Relaxed structures from a DFT study of these cases:
- tricarbonyl(trimethylenemethane)ruthenium adsorbed on a full inhibitor layer of butyltrihydroxysilane (bound by Si(nBu)(OH)3 → SiC4H11O3* + ½ H2; 5.4 per nm²) on bare Cu(111)
- the reaction Ru(tmm)(CO)3 → Ru(tmm)(CO)2* + CO* (Ru(tmm)(CO)3 = tricarbonyl(trimethylenemethane)ruthenium) at a full inhibitor layer of butyltrihydroxysilane (bound by Si(nBu)(OH)3 → SiC4H11O3* + ½ H2; 5.4 per nm²) on bare Cu(111)
- the reaction Ru(tmm)(CO)3 → Ru(CO)3* + tmm* (Ru(tmm)(CO)3 = tricarbonyl(trimethylenemethane)ruthenium) at a full inhibitor layer of butyltrihydroxysilane (bound by Si(nBu)(OH)3 → SiC4H11O3* + ½ H2; 5.4 per nm²) on bare Cu(111)
- the reaction [C4H11O3Si]* + Ru(tmm)(CO)3 → [C4H11O3Si]Ru(tmm)(CO)2* + CO (Ru(tmm)(CO)3 = tricarbonyl(trimethylenemethane)ruthenium) at a full inhibitor layer of butyltrihydroxysilane (bound by Si(nBu)(OH)3 → SiC4H11O3* + ½ H2; 5.4 per nm²) on bare Cu(111)
- tricarbonyl(trimethylenemethane)ruthenium adsorbed on a full inhibitor layer of butyltrihydroxysilane (bound by Si(nBu)(OH)3 → SiC4H11O3* + ½ H2; 5.4 per nm²), less one molecule per cell, on bare Cu(111)
- the reaction Ru(tmm)(CO)3 → Ru(CO)3* + tmm* (Ru(tmm)(CO)3 = tricarbonyl(trimethylenemethane)ruthenium) at a full inhibitor layer of butyltrihydroxysilane (bound by Si(nBu)(OH)3 → SiC4H11O3* + ½ H2; 5.4 per nm²), less one molecule per cell, on bare Cu(111)
- the reaction [C4H10O3Si]* + Ru(tmm)(CO)3 → [C4H10O3Si]Ru(tmm)(CO)2* + CO (Ru(tmm)(CO)3 = tricarbonyl(trimethylenemethane)ruthenium) at a full inhibitor layer of butyltrihydroxysilane (bound by Si(nBu)(OH)3 → SiC4H11O3* + ½ H2; 5.4 per nm²), less one molecule per cell, on bare Cu(111)
- the reaction Ru(tmm)(CO)3 → Ru(tmm)(CO)2* + CO* (Ru(tmm)(CO)3 = tricarbonyl(trimethylenemethane)ruthenium) at a full inhibitor layer of butyltrihydroxysilane (bound by Si(nBu)(OH)3 → SiC4H11O3* + ½ H2; 5.4 per nm²), less one molecule per cell, on bare Cu(111)

They can include metastable forms and reference structures, such as a clean host or a free molecule. Learned potentials proposed many of the starting structures, and made any amorphous part.

A slab (C35Cu108H83O24RuSi7), relaxed in r2SCAN+rVV10 with the first 54 atoms held:
258
Lattice="13.0813 0 0 -6.5407 11.3288 0 0 0 32.5" pbc="T T F"
Cu 2.907 0 6
Cu 7.267 0 6
Cu 11.628 0 6
Cu 0.727 1.259 6
Cu 5.087 1.259 6
Cu 9.448 1.259 6
Cu -1.454 2.518 6
Cu 2.907 2.518 6
Cu 7.267 2.518 6
Cu 0.727 3.776 6
Cu 5.087 3.776 6
Cu 9.448 3.776 6
Cu -1.454 5.035 6
Cu 2.907 5.035 6
Cu 7.267 5.035 6
Cu -3.634 6.294 6
Cu 0.727 6.294 6
Cu 5.087 6.294 6
Cu -1.454 7.553 6
Cu 2.907 7.553 6
Cu 7.267 7.553 6
Cu -3.634 8.811 6
Cu 0.727 8.811 6
Cu 5.087 8.811 6
Cu -5.814 10.07 6
Cu -1.453 10.07 6
Cu 2.907 10.07 6
Cu 1.454 0 8.056
Cu 5.814 0 8.056
Cu 10.174 0 8.056
Cu -0.727 1.259 8.056
Cu 3.634 1.259 8.056
Cu 7.994 1.259 8.056
Cu 1.454 2.518 8.056
Cu 5.814 2.518 8.056
Cu 10.174 2.518 8.056
Cu -0.727 3.776 8.056
Cu 3.634 3.776 8.056
Cu 7.994 3.776 8.056
Cu -2.907 5.035 8.056
Cu 1.454 5.035 8.056
Cu 5.814 5.035 8.056
Cu -0.727 6.294 8.056
Cu 3.634 6.294 8.056
Cu 7.994 6.294 8.056
Cu -2.907 7.553 8.056
Cu 1.454 7.553 8.056
Cu 5.814 7.553 8.056
Cu -5.087 8.811 8.056
Cu -0.727 8.811 8.056
Cu 3.634 8.811 8.056
Cu -2.907 10.07 8.056
Cu 1.454 10.07 8.056
Cu 5.814 10.07 8.056
Cu 2.163 1.22 10.114
Cu 10.891 1.234 10.074
Cu 6.518 1.266 10.114
Cu 0.015 2.504 10.102
Cu 4.367 2.499 10.115
Cu 8.712 2.504 10.134
Cu 6.528 3.749 10.104
Cu 2.174 3.756 10.07
Cu 10.885 3.776 10.094
Cu -0.025 5.027 10.113
Cu 4.346 5.012 10.113
Cu 8.729 5.024 10.117
Cu 2.157 6.268 10.073
Cu 6.521 6.286 10.097
Cu -0.013 7.514 10.112
Cu 4.366 7.545 10.086
Cu 8.7 7.522 10.125
Cu -2.167 8.793 10.123
Cu 2.172 8.814 10.065
Cu 6.536 8.796 10.141
Cu 4.371 10.049 10.098
Cu -4.377 10.057 10.108
Cu -0.026 10.056 10.077
Cu 2.174 11.327 10.058
Cu -2.201 6.288 10.16
Cu -2.186 11.31 10.151
Cu 6.526 11.313 10.155
Cu 11.625 2.496 12.038
Cu 7.249 5.008 12.046
Cu 2.87 7.549 12.027
Cu 0.714 11.312 12.029
Cu 9.434 1.254 12.115
Cu 2.896 2.483 12.059
Cu 0.704 3.733 12.112
Cu 2.905 5.014 12.094
Cu 5.022 6.283 12.116
Cu -3.62 8.796 12.076
Cu 0.738 8.805 12.067
Cu 2.85 10.023 12.065
Cu 5.067 1.235 12.2
Cu 0.708 1.273 12.2
Cu 7.27 2.489 12.181
Cu 9.455 3.743 12.161
Cu 5.069 3.771 12.158
Cu -1.465 4.975 12.165
Cu 0.717 6.328 12.174
Cu 9.426 6.285 12.219
Cu -1.44 7.533 12.183
Cu 7.241 7.515 12.163
Cu 5.037 8.795 12.157
Cu -5.797 10.047 12.169
Cu -1.426 10.056 12.2
Cu -3.637 11.303 12.174
Cu 5.082 11.325 12.156
O 1.475 5.001 13.534
O 3.503 11.304 13.557
O -0.813 7.353 14.118
O 7.366 2.444 14.224
O 5.145 3.926 14.153
O 7.03 7.153 14.197
O 5.016 8.816 14.162
O 0.609 1.316 14.306
O 5.093 1.312 14.332
O 9.555 3.542 14.292
O 9.253 6.244 14.265
O 4.541 6.286 14.335
H 6.166 9.672 14.34
O -0.923 9.996 14.261
O 7.126 10.058 14.259
H 8.618 3.133 14.418
O -1.498 5.05 14.412
H 4.844 5.309 14.404
H -1.138 6.065 14.376
H 7.926 6.686 14.424
O -3.694 11.222 14.539
H 4.224 0.989 14.644
H 3.254 8.685 14.597
H -0.134 10.531 14.552
H 7.662 0.991 14.699
H -3.359 10.299 14.691
H 0.483 2.199 14.79
Si 5.891 2.673 14.849
H 3.681 3.608 14.751
H -3.391 7.834 14.792
O 2.418 9.138 14.82
Si 10.013 4.982 14.924
Si 5.565 7.458 14.852
Si 2.747 10.75 14.9
Si 1.259 0.001 15.014
O 7.759 0.025 14.966
Si -1.295 8.588 15.033
H -0.491 4.009 15.113
Si 1.648 4.465 15.069
O -2.952 8.672 15.076
O 2.821 3.341 15.166
O 0.319 3.545 15.453
H 2.655 6.491 15.95
H 0.929 6.487 16.192
H 4.745 10.694 16.213
C 1.822 5.858 16.27
C 3.76 11.138 16.405
H 10.468 0.89 16.488
C 5.938 2.899 16.69
C 5.598 7.759 16.682
H 0.455 8.744 16.713
H 6.084 3.979 16.829
C 9.863 5.066 16.777
C -0.633 8.619 16.762
H 6.261 8.627 16.807
H 4.596 8.129 16.939
C -5.421 11.311 16.855
H 7.991 2.246 16.958
H 8.823 4.834 17.047
H -3.082 6.123 17.048
H 0.063 0.077 17.129
H 4.946 2.692 17.112
H -1.116 10.696 17.13
H 1.678 2.052 17.193
H -0.807 7.642 17.234
H -5.104 10.316 17.198
H -1.232 4.339 17.256
H 3.002 0.923 17.382
H 10.596 3.137 17.434
H 6.992 6.262 17.387
H 6.808 1.086 17.504
C 7.025 2.159 17.474
H 2.883 9.523 17.545
C 1.932 1.062 17.582
C -2.262 4.199 17.6
H 5.303 5.836 17.625
C -1.26 9.723 17.62
C 2.029 5.385 17.71
C 6.012 6.671 17.668
H -2.345 9.575 17.686
C 3.185 10.566 17.704
H 2.9 4.717 17.757
H 1.172 4.777 18.028
H 2.265 11.102 17.963
H 3.073 7.138 18.361
H 5.073 10.083 18.603
C 2.228 6.527 18.701
H 1.352 7.186 18.677
H 7.465 3.762 18.816
C 7.172 2.709 18.887
C 4.156 10.618 18.88
C -0.674 9.784 19.027
H 0.412 9.913 18.955
H 10.997 0.328 19.065
C 1.679 1.033 19.084
C -2.317 4.501 19.094
C 6.087 7.195 19.1
H 6.707 8.099 19.104
H 9.155 1.913 19.245
H -2.062 5.557 19.249
H 0.605 1.158 19.257
H 5.404 0.541 19.368
H 6.192 2.709 19.38
H 5.088 7.512 19.419
H 1.937 0.04 19.471
H 2.159 3.102 19.501
H 9.735 4.382 19.453
H -0.835 8.819 19.522
H -0.347 3.721 19.56
C 8.178 1.948 19.734
H 3.524 2.004 19.688
C 2.446 2.106 19.842
H 11.431 2.561 19.798
H 7.668 5.894 19.803
H 7.852 0.917 19.888
C -1.381 3.615 19.902
C -1.277 10.905 19.861
H 3.217 8.991 19.953
H -2.352 10.761 19.995
H 6.042 5.271 20.099
C 2.48 6.038 20.12
C 6.649 6.179 20.081
C 3.573 10.006 20.146
H 3.364 5.395 20.161
O -4.048 8.617 20.162
H 1.632 5.453 20.488
H 2.723 10.587 20.512
H 8.314 2.407 20.716
H 2.639 6.865 20.816
H -0.816 10.97 20.849
H 2.255 2.055 20.916
H -1.407 3.855 20.967
H 4.309 9.953 20.95
H 6.682 6.573 21.098
C -4.552 9.066 21.087
O -0.443 0.766 21.638
C -6.334 11.219 21.985
H -2.561 10.76 22.644
Ru -5.254 9.812 22.704
C 6.381 8.592 22.975
H 2.887 0.795 23.211
O 5.514 7.877 23.191
C -3.452 11.06 23.181
H -2.871 8.479 23.54
C -3.758 8.831 24.052
C -3.929 10.237 24.248
H -4.198 8.147 24.767
C -5.195 10.622 24.79
H 1.106 0.347 24.857
H -5.667 9.978 25.521
